Calculated properties

MnCoAs2P2 (space group P2/m), 1 + 1 superlattice / GGA-PBEsol / magnetization M: 0.14 μB/atom
In4AsPSb2 (space group Pc), 2 + 2 superlattice / r²SCAN / average distance between As and its 4 nearest neighbours: 2.699 Å / average distance between P and its 4 nearest neighbours: 2.621 Å
PbSe, atomically thin sheet, two layers, turned 180°, Pb over Pb / rev-vdW-DF2 (remark: doubtful) / electron affinity: 5.91 eV
half-Heusler TiNiSn (space group F-43m) / GGA-PBE / ρ: 7.133 g/cm3 / average nearest-neighbor distance ⟨d$_{NN}$⟩: 2.573 Å / a: 5.942 Å / average distance between Ni and its 8 nearest neighbours: 2.573 Å [observed: density 7.14 g/cm³ (AgAsMg type, powder, X-ray density), a = 5.927 Å (MgAgAs type (half-Heusler))]
Si$_6$GeCSn$_4$ (space group #7), 2 + 2 superlattice / MACE-MPA-0 (machine-learned potential) / shear modulus (VRH average): 22.45 GPa / Young's modulus (Voigt–Reuss–Hill average): 59.78 GPa / ν (Hill average): 0.331 / speed of sound (longitudinal, polycrystalline): 4.450 km s⁻¹ / aggregate shear-wave velocity V$_S$: 2.236 km s⁻¹ / Debye temperature Θ$_D$ from the average sound velocity: 264.7 K
Ba$_6$PNBi$_2$ (space group #164), 1 + 1 superlattice / GGA-PBE / ρ: 5.352 g/cm3 / average nearest-neighbor distance ⟨d$_{NN}$⟩: 3.027 Å / a: 7.931 Å / c lattice constant: 7.330 Å / average distance between N and its 6 nearest neighbours: 2.759 Å / average distance between P and its 6 nearest neighbours: 3.022 Å
cubic TiSrO$_3$ / HSE03 / computed E$_{gap}$: 3.03 eV [observed: band gap 3.2 eV (bulk)]
AgPt (space group P3m1), 4 + 4 superlattice / GGA-PBE / ρ: 15.23 g/cm3 / average nearest-neighbor distance ⟨d$_{NN}$⟩: 2.825 Å / a: 2.828 Å / c lattice constant: 19.08 Å / average distance between Ag and its 12 nearest neighbours: 2.882 Å / average distance between Pt and its 12 nearest neighbours: 2.836 Å
Nb$_4$CNO$_2$ (space group #166), 1 + 1 superlattice / MACE-MPA-0 (machine-learned potential) (remark: doubtful: it relaxed to a cell whose proportions differ from the given one's by over 8%) / atomic volume: 11.5 A^3/atom
Sb2Se3, sheet, two layers, turned 180°, Se over Se / revPBE+D3(BJ) / E$_{vac}$ − E$_{VBM}$: 5.12 eV
GeSb$_2$S$_4$, atomically thin sheet, two layers, turned 180°, S over a deeper S / LDA / electronic DOS in a window of about ±0.2 eV centered on the Fermi energy: 0.131 states/eV per atom
TiHfLaKO$_6$ (space group #25), 2 + 2 superlattice / GGA-PBEsol / ρ: 6.485 g/cm3 / average nearest-neighbor distance ⟨d$_{NN}$⟩: 2.097 Å / a: 3.987 Å / b-axis length: 15.94 Å / c lattice constant: 4.032 Å / average distance between Ti and its 6 nearest neighbours: 1.984 Å
NbSiC$_2$ (space group #186) / PET-OMAD-S (machine-learned potential) / bulk modulus B: 194 GPa
TaS2, sheet, two layers, parallel, S over S / PBE+D3(BJ) / workfunction: 5.95 eV
MoSSe, atomically thin sheet, two layers, turned 180°, Se over S / HSE / computed E$_{gap}$: 1.49 eV
AlCo$_2$Ta (space group #123) / LDA (remark: doubtful: it includes the strain energy of another functional's geometry) / enthalpy of formation: -0.40 eV/atom
Tl$_4$EuSr (space group #187), 1 + 1 superlattice / GGA-PBEsol / highest spin moment of any atom: 6.622 μ_B
Zn$_3$Hg$_2$CdSe$_3$S$_3$ (space group #8), 1 + 1 superlattice / PBE0@PBE / computed E$_{gap}$: 1.61 eV
ZrS$_2$, atomically thin sheet / optB88-vdW / electron affinity: 5.67 eV
Sb$_2$SeTe$_2$, atomically thin sheet, two layers, turned 180°, Te over Se / PBEsol+D3(BJ) (remark: doubtful) / electron affinity: 4.82 eV
ordered GaSe$_{0.5}$S$_{0.5}$, atomically thin sheet / LDA (remark: doubtful) / electron affinity: 3.92 eV
MnS$_2$, atomically thin sheet, two layers, turned 180°, S over Mn / LDA / workfunction: 6.01 eV
NiPdGeSi (space group #6) / GGA-PBE / atomic volume: 14.4 A^3/atom
Ni$_2$PtPdCo$_2$ (space group #156), 1 + 1 superlattice / GGA-PBEsol / ρ: 12.20 g/cm3 / average nearest-neighbor distance ⟨d$_{NN}$⟩: 2.479 Å / a: 2.610 Å / c lattice constant: 12.39 Å / average distance between Pd and its 12 nearest neighbours: 2.616 Å / average distance between Pt and its 12 nearest neighbours: 2.624 Å